Computed values

Task: estimate the DD-r²SCANH with spin-orbit coupling result for cristobalite-type BAsO4 (I-4).
Answer: excess of the least direct gap over the band gap by DD-r2SCANH 0.41 eV